First-principles data

At the r2SCAN+SOC level, the La-Zn-Al-Ga compound La<sub>2</sub>Zn<sub>4</sub>AlGa<sub>3</sub> (space group C222) shows a volume of 20 Å³ per atom.
At the EV93 level, InGaAlAs3 (space group Cm) shows an electron effective mass m* of 0.08 m0.
According to LDA+SOC, the Rh-Cu compound RhCu<sub>2</sub> (space group Fd-3m) has a DOS near E<sub>F</sub> (about ±0.2 eV) of 1.175 states/eV per atom, a largest atomic spin magnetic moment of 0.436 Bohr magnetons and a maximum magnitude of the site-projected orbital moment of 0.066 Bohr magnetons.
According to DFT (r2SCAN), InGa<sub>2</sub>AlP<sub>4</sub> (indium gallium aluminum phosphide) (space group P-4m2) has a theoretical band gap of 1.7 eV.
According to r2SCAN+D3(BJ), Hf2SnSe6 (space group P-3m1) (+1.5% biaxial strain in the (0001) plane) has a wavenumber of the lowest-lying optical phonon at the Brillouin zone centre (negative if imaginary) of 17.03 cm^-1.
At the DFT (r2SCAN) level, LaCu5 (space group F-43m) shows a bulk resistivity at room temperature of 30 μΩ-cm.
According to DFT (LDA), tetragonal Cs₃KAuCl₃ (space group No. 123) has a longitudinal sound velocity v<sub>l</sub> (polycrystalline) of 2.616 km s⁻¹, a speed of sound (shear waves, polycrystal) of 1.344 km s⁻¹ and a Θ<sub>D</sub> (elastic) of 134.5 K.
According to PET-MAD-S 1.6 (machine-learned potential), Ga<sub>5</sub>P<sub>4</sub>Sb (space group R3m) (P = 3 GPa) has a volume of 21 Å³ per atom.
According to DFT-PBEsol, Hg<sub>4</sub>Zn<sub>3</sub>Se<sub>2</sub>Te<sub>5</sub> (space group R3m) (under biaxial strain of +0.8% in the (11-20) plane) has a wavenumber of the lowest-lying optical phonon at the Brillouin zone centre (negative if imaginary) of 15.44 cm^-1.
According to PET-MAD-S 1.6 (machine-learned potential), Be<sub>2</sub>Pb<sub>3</sub>S<sub>3</sub>Se<sub>2</sub> (space group R-3m) (remark: without LO-TO splitting) has a highest-frequency Γ mode without LO–TO splitting of 381 cm^-1.
According to DFT-PBEsol, the Mg-Zn-In-Sn compound MgZnInSn (space group P3m1) has a ΔE<sub>f</sub> of 0.0 eV atom⁻¹.
At the BEEF-vdW level, the Mg-Ag-Zn compound MgAgZn<sub>2</sub> (space group Cmmm) shows a DOS near E<sub>F</sub> (about ±0.2 eV) of 0.304 states/eV per atom and a mean Fermi velocity ⟨v<sub>F</sub>⟩ of 10.58 10⁵ m/s.